Calculated properties

According to DFT-r2SCAN, B<sub>2</sub>AsP (P-4m2, #115) has a B RMS displacement per axis at 298 K of 0.063 angstrom, an As RMS displacement per axis at 298 K of 0.052 angstrom and a P RMS displacement per axis at 298 K of 0.054 angstrom.